Simulation summary

SnNbHf2 (Cmcm, No. 63) / DFT-r2SCAN / computed band gap: 0.00 eV
half-Heusler SnCuMg (3 3 1) surface / DFT-r2SCAN / surface energy: 1.03 J m-2
KAu3In4 (P4/mmm), (113) surface / r2SCAN+rVV10 / electron work function: 3.62 eV
IrSnTe (P21/c, No. 14), gap: HSE06 / Meep, on r2SCAN+rVV10 with the gap of HSE06 / two-pitch best-focus delta of the mask: 8.9 nm / dense L/S contrast of the mask: 92.6 %
orthorhombic Ba2SiO4 (Pnma) / the Bethe-Salpeter equation for an X-ray absorption spectrum (on r2SCAN's bands) (remark: at one of O's 3 sites) / X-ray absorption cross section at the first maximum of the oxygen K edge from the Bethe–Salpeter equation: 2.30 Mb
Ti2MgO4 (R3m, No. 160) / DFT-r2SCAN / net magnetization: 0.00 μ_B/atom
Cu2PbO2 (C2/c, No. 15) / DFT-HSE06 / net magnetization: 0.00 μ_B/atom
Zr4SiC2 (P63/mmc) / DFT-r2SCAN / average volume per atom: 16.7 Å3/atom